DFT results

At the MS2 level, RbKSeS (P3m1) shows a formation energy per atom of -1.05 eV per atom. At the LDA level, RbLiZnF₆ (P312) (uniaxial strain ε = -1.5% along [0001]) shows a frequency of the lowest Γ-point optical mode (negative values denote imaginary frequencies) of -36.35 1/cm. According to HSEsol, SrMg₂N₂ (P3̄m1) has a calculated energy band gap of 2.86 eV. According to HSE06+D3, orthorhombic silicon disulfide (uniaxial strain ε = +1.5% along [100]) has a longest center-to-vertex distance in the Si coordination polyhedron of 2.126 Å. At the AM05 level, FeCo4Mn (P3m1) (remark: doubtful) shows a density of electronic states g(E) within roughly 0.2 eV on either side of the Fermi level of 1.316 states/eV per atom, a spin polarization ratio near the Fermi energy of -33.22 % and a largest local magnetic moment (spin contribution) of 2.453 μ_B. At the r2SCAN+SOC level, TiNb₃C₂P₂ (P3m1) shows a calculated energy band gap of 0.00 eV. At the HSE06 level, Cu₂HgIn₂SeS₄ (Cm) shows a hole effective mass (harmonic mean over directions) of 0.344 mₑ and a mixing energy relative to Cu₂HgIn₂S₅ and Cu₂HgIn₂Se₅ in the Cm structure of 4.066 meV/atom. According to SevenNet-l3i5 (machine-learned potential), Y₂LuInO (P4/mmm) has a frequency of the lowest Γ-point optical mode (negative values denote imaginary frequencies) of 58.45 1/cm. According to HSE06, Zr₂InMg (P4/mmm) has a formation energy per atom of -0.14 eV per atom. At the PET-OMat-S (machine-learned potential) level, Ba6Se3TeS2 (C2/m) shows a cell volume per atom of 37.3 Å^3/atom. According to r2SCAN+rVV10, As₂S₂Te (R3m) has a calculated density of 5.000 g/cc, an average nearest-neighbour interatomic distance of 2.645 Å, a unit cell dimension a of 3.763 Å, a cell parameter along the c axis of 27.75 Å and an average As-site bond length (6 nearest neighbors) of 2.674 Å. According to HSE06, RbCsSc₂Te₄ (P6̄m2) has a calculated smallest valence-to-conduction band gap at the same k-point of 2.261 eV. At the HSEsol level, Mg₂ZnS₃ (P6₃/mcm) shows a calculated energy band gap of 3.19 eV. At the PET-OMAD-S+D3(BJ) (machine-learned potential) level, WSeTe (Pm) shows a cell volume per atom of 21.2 Å^3/atom. According to r2SCAN+SOC, BaSrPtI (P2₁/m) has a density of electronic states g(E) within roughly 0.2 eV on either side of the Fermi level of 0.406 states/eV per atom. According to r²SCAN, Pb2AsI (R3m) (on the lattice of Ca2AsI) has an average nearest-neighbour interatomic distance of 3.036 Å and an average Pb-site bond length (3 nearest neighbors) of 2.946 Å.